hybrid DFT (HSE06) predicts that Hf on Al's site next to a vacancy of N in wurtzite AlN (P63mc) (charge +1, spin 1/2, about Cs symmetry, nucleus: Al with 3 N at 1.86 to 1.89 Å, 2.98 Å from the atom with the most spin) has a quadrupole coupling eQVzz/h of ²⁷Al of 14.4 MHz, a field-gradient asymmetry η of 0.31, a net spin on the atom (in its Voronoi cell) of 0.035 electrons, a net s spin on the atom (in its PAW sphere) of -0.003 electrons, a net p spin on the atom (in its PAW sphere) of -0.004 electrons and a net d spin on the atom (in its PAW sphere) of 0.005 electrons.

hybrid DFT (HSE06) predicts that Pt_Al in α-Al₂O₃ (charge -2, spin 1/2, about C1 symmetry, nucleus: Al with 6 O at 1.86 to 1.97 Å, 4.59 Å from the atom with the most spin) (remark: this charge is never the stable one) has a quadrupole coupling eQVzz/h of ²⁷Al of 1.73 MHz, a field-gradient asymmetry η of 0.46, a net spin on the atom (in its Voronoi cell) of 0.002 electrons, a net s spin on the atom (in its PAW sphere) of 0.001 electrons and a net p spin on the atom (in its PAW sphere) of 0.001 electrons.

PBEsol on HSE06 geometries predicts that the (Al_Hf–Ta_Hf) defect complex in monoclinic HfO₂ (charge +1, spin 1/2, about C1 symmetry, nucleus: Al with 6 O at 1.84 to 2.10 Å, part of the defect, 2.08 Å from the atom with the most spin) (remark: a lower, rearranged state exists; the sign means little, as η is near 1) has a quadrupole coupling eQVzz/h of ²⁷Al of -5.31 MHz.

PBEsol on HSE06 geometries predicts that the (Al_Si–O_N) defect complex in Si₂N₂O (Cmc2₁, orthorhombic) (charge -1, spin 1/2, about C1 symmetry, nucleus: Al with 2 O at 1.71 to 1.74 Å and 2 N at 1.83 to 1.84 Å, part of the defect, 3.65 Å from the atom with the most spin) (remark: this charge is never the stable one; the sign means little, as η is near 1) has a quadrupole coupling eQVzz/h of ²⁷Al of -2.96 MHz.